When the reaction cyclo[CCHCHCHCHCH]* → CHCHCHCHCHC* on Al-terminated γ-TiAl(110) is calculated with r2SCAN+rVV10//rev-vdW-DF2 (remark: not checked against measurements; the slab's lower magnetic state isn't used), the ΔE_r (each adsorbed species calculated separately) is -0.48 eV.
We ran scalar-relativistic r2SCAN on the isolated neutral Ne–I diatomic system (lowest electronic state found, spin-unrestricted) and found that its net number of unpaired electrons at 3 Å is 1.
We ran DFT (r2SCAN) on Pd at the fcc Cu Σ13 (320)[001] symmetric tilt boundary (substituting on the most open Cu site, one solute atom per 0.69 nm²) (remark: this method missed its lab check) and found that its segregation energy relative to a substitutional site in bulk Cu (negative = favorable segregation) is -0.39 eV.
When Re on Zr's site in monoclinic ZrO2 (space group P21/c) (net spin 3 μB at charge 0 and 2 μB at charge -1) is calculated with HISS (remark: the host also self-traps holes; such values missed their lab check), the photon energy of vertical emission on hole capture at charge -1, if radiative is 4.33 eV and the vertical optical ionization energy, hole to the valence band, initial charge state 0 is 6.10 eV.
We ran r2SCAN+rVV10 on C on Se's site in wurtzite CdSe (space group P63mc) (remark: this charge state isn't settled) and found that its C–Se nearest-neighbour bond length for charge +2 is 1.83 Å and its off-center displacement of C (charge state +2) is 2.51 Å.
We ran rev-vdW-DF2 on the Ti_Al defect 4.2 Å beneath the Al/Ni-terminated (110) surface of NiAl (remark: this method missed its lab check on pure metals) and found that its Ti_Al defect formation energy with chemical potentials from solid Ti and solid Al is 0.41 eV.
When a Zn atom (bonded to 4 O; 2.95 Å from the defect) at interstitial H (charge -1; as H on metal; nearest metals Zn at 1.8 Å, In at 1.9 Å, Zn at 3.0 Å, Zn at 3.1 Å and In at 3.2 Å) in amorphous indium gallium zinc oxide with an atomic ratio of In:Ga:Zn = 4:2:3 is calculated with HSE06 on r2SCAN geometries (remark: such values missed their lab check; a learned potential made the glass; usually not the lowest form at this charge), the ⁶⁷Zn quadrupole coupling C_Q (eQV_zz/h) is -21.3 MHz.
We ran r2SCAN-D4//PBE0-D3(BJ) on the gas-phase reaction MnEt(CO)5 → MnEt(CO)4 + CO (remark: this method missed its lab check) and found that its enthalpy of bond dissociation at 298 K is 109.3 kJ/mol.
We ran ωB97M-V/SMD//B3LYP-D4 on the aqueous oxidation of the Si-Si bond of Si(OH)3-SiH3 (a cluster model of silicon) by HO2⁻ (1 further explicit water, etchant at 1 mol/L, multistep oxidation) (remark: this method missed its lab check; with so few waters the separated reactants lie too high, so the etchant seems too reactive) and found that its Gibbs free energy of activation ΔG‡ at 25 °C for the greatest climb from the reactants or any previously reached minimum is 28.7 kJ/mol and its log10 of the reaction rate per bond in 1/s from the Eyring equation at 25 °C with 1 M etchant is 7.8.
We ran transition-state theory with Eckart tunneling on PW6B95-D3(BJ)//ωB97X-D3(BJ) on the exchange reaction TaI5(g) + Al(C2H5)3(g) → Ta(C2H5)I4(g) + Al(C2H5)2I(g) (remark: not checked against measurements; overstated, as the saddle lies below the reactants) and found that its log10 of the high-pressure-limit rate constant (cm³ molecule⁻¹ s⁻¹) at 100 °C is -10.2, its log10 of the high-pressure-limit rate constant (cm³ molecule⁻¹ s⁻¹) at 200 °C is -11.5, its log10 of the high-pressure-limit rate constant (cm³ molecule⁻¹ s⁻¹) at 300 °C is -12.3 and its log10 of the high-pressure-limit rate constant (cm³ molecule⁻¹ s⁻¹) at 400 °C is -12.9.
When interstitial H in amorphous In-Ga-Zn oxide (In:Ga:Zn = 3:2:1) (charge 0, with H bonded to Ga at 1.84 Å, In at 2.01 Å, and 2.39 Å from the nearest O) is calculated with DFT (r2SCAN) (remark: a learned potential made the glass), the Bader atomic charge of H is -0.41 e.
When the aqueous cleavage of the Si-O bond of SiH-O at a corner of the cage Si4O6, whose other corners bear H (a cluster model of hydrogen silsesquioxane) by HF with H3O⁺ (3 further explicit waters, etchant at 1 mol/L, its parts already together, associative path) is calculated with LC-ωPBE-D3(BJ)/SMD//B3LYP-D4 (remark: this method missed its lab check), the relative Gibbs energy of the pre-reactive complex (25 °C, separated reactants as zero) is 35.4 kJ/mol, the relative Gibbs energy of TS1 (Si-F bond forming and H transfer, 25 °C, separated reactants taken as zero) is 46.2 kJ/mol, the Gibbs free energy of the intermediate (adduct) relative to the separated reactants at 25 °C is 43.0 kJ/mol and the relative Gibbs energy of the post-reaction complex (25 °C, separated reactants as zero) is -47.8 kJ/mol.
When trisilylamine adsorbed on amorphous HfO2 with 6.7 OH per nm² (coverage 0.84 per nm², intact) is calculated with RPBE-D3//r2SCAN+rVV10 (remark: not checked against measurements; one small patch, and a learned potential made the glass), the adsorbate binding energy E_b (more negative = stronger binding) is -0.84 eV.
We ran LC-ωPBE-D3(BJ)/SMD//B3LYP-D4 on hydrolytic Si–O bond scission in water for the SiH3–OSiH3 cluster model of hydrogen silsesquioxane (HSQ) (3 further explicit waters, in pure water, associative path) (remark: this method missed its lab check) and found that its Gibbs free energy of activation ΔG‡ at 25 °C for the greatest climb from the reactants or any previously reached minimum is 84.4 kJ/mol and its log10(k_Eyring/s⁻¹) per bond at 25 °C in pure water is -2.0.
When Rh substituting for Si (Rh_Si) in zinc-blende SiGe (an ordered alloy, net spin 0 μB at charge +1 and 1 μB at charge 0) is calculated with hybrid DFT (HSE06) (remark: the same atoms are lower as another defect; from an extrapolated curve; such barriers missed their lab check, and real ones can be far lower), the classical barrier to electron trapping by the defect in charge state +1, from configuration-coordinate curves is 0.46 eV and the classical activation energy for hole capture at charge 0, from the CC diagram is 0.24 eV.
When a 2-atom Ru cluster on bare C54-TiSi2(001) (lowest form found, including any reaction with the surface) is calculated with DFT-PBEsol (remark: the same calculation in r2SCAN+rVV10 missed its lab check; may include a change of the surface itself; it reacts with the surface, and a lower structure may well be missing; the thin slab distorts; the surface is metastable, as it has a lower form), the island binding energy per atom with respect to well-separated adatoms (> 0 if bound) is -0.36 eV, the formation energy per atom relative to the bulk metal is -0.11 eV and the cohesive energy per atom of the adsorbed cluster, including its bonding to the surface, vs. free atoms (positive = bound) is 7.87 eV.
When the gas-phase reaction IrCp(CO)(N2) → IrCp(N2) + CO is calculated with ωB97M-V//PBE0-D3(BJ) (remark: not checked against measurements), the enthalpy of bond dissociation at 298 K is 255.5 kJ/mol, the Gibbs free energy of reaction at 298 K and 1 bar is 207 kJ/mol, the Gibbs free energy of reaction at 500 K and 1 bar is 174 kJ/mol and the Gibbs free energy of reaction at 700 K and 1 bar is 141 kJ/mol.
When an O atom (in a molecule with no bond to the surface; bonded to H and C; donating an H bond to O) of intact adsorbed EtCOOH on α-cristobalite SiO2(101) with 4.9 single silanols per nm² (coverage 0.61 per nm²) is calculated with HSE06 ΔSCF on r2SCAN+rVV10 geometries (remark: not checked against measurements), the core-level O 1s binding-energy shift (relative to O bonded to H and C in gaseous EtCOOH) is -0.67 eV.
When Pca2₁ Hf0.5Zr0.5O2 with 6.25% La on cation sites, compensated by vacancies on 1.56% of O sites (clamped to the polar phase's (001) plane at 0% biaxial strain, in its own lowest orientation, one quasi-random Hf15Zr15La2O63 cell) is calculated with DFT (LDA) (remark: not checked against measurements), the shortest pseudocubic lattice parameter is 5.022 Å, the intermediate axis length of the pseudocubic unit cell is 5.059 Å and the longest pseudocubic lattice parameter is 5.225 Å.
When a Zn atom (bonded to 4 O; 2.35 Å from the defect) at interstitial H (charge +1; as a hydroxyl; nearest metals Zn at 2.3 Å, Zn at 2.6 Å, Zn at 2.6 Å, Zn at 2.7 Å and Ga at 2.8 Å) in amorphous InGaZnO4 is calculated with HSE06 on r2SCAN geometries (remark: such values missed their lab check; a learned potential made the glass), the ⁶⁷Zn quadrupole coupling C_Q (eQV_zz/h) is -18.5 MHz.
When a surface O atom (bonded to 3 La; 2.8 Å below the surface's top heavy atom; one of 2 alike) of fluorinated hexagonal La2O3(0001), with 15.0 F per nm² is calculated with PBEsol ΔSCF on r2SCAN+rVV10 geometries (remark: its lab check passed, but had no case like this; one of several forms of this termination; the surface is metastable, as it has a lower form; a little less sure, as it converged slowly), the oxygen 1s ionisation energy referred to the vacuum level and calibrated against one measured line is 534.27 eV.
When wz-ZnO:Na,In with 8.33% Na and 8.33% In as percentages of all cation sites (stress-free, one quasi-random Zn40Na4In4O48 cell) is calculated with DFT (r2SCAN) (remark: not checked against measurements), the low-frequency dielectric constant for E ⊥ c, clamped cell is 9.15 and the static dielectric constant along c at fixed strain is 10.26.
We ran rev-vdW-DF2 on CH3CHO* dissociation to CH3CO* + H* at the (111) surface of rhodium (remark: this method missed its lab check; the saddle is mainly another motion than the bond's breaking) and found that its reaction barrier measured from the adsorbed reactant is 0.24 eV and its energy of the activated complex relative to the reactant in the gas phase is -0.76 eV.
We ran ωB97M-V//ωB97X-D3(BJ) on the gas-phase abstraction TaCl5 + CH3 → TaCl4 + CH3Cl (remark: this method missed its lab check on activation energies; strong spin-orbit coupling is left out) and found that its enthalpy of activation at 298 K (doublet pathway, from separated reactants) is 42.9 kJ/mol.